{"formula": "orthorhombic Ga₂Sc₅Te", "sg": "Fmmm, No. 69", "case": "Zn dopant on a Ga site (ZnGa), on 1 of 8 sublattice sites", "xc": "AM05", "remark": "doubtful: it includes the strain energy of another functional's geometry", "ΔE_sub [eV]": 0.74}